Calculated properties

HfSnO<sub>4</sub> in Cmmm, no. 65, at 5 GPa by r2SCAN => longest distance from O to its first shell of neighbours 2.066 Å, change in volume -2.160 %
Ga2SbSe in R-3m by PET-OMat-S (machine-learned potential) => formation energy -0.12 eV/atom
cubic aluminum phosphide by PBEsol => volume 20.5 Å³/atom
zircon-type scandium vanadate in I4<sub>1</sub>/amd, no. 141 by WC => formation energy -3.13 eV/atom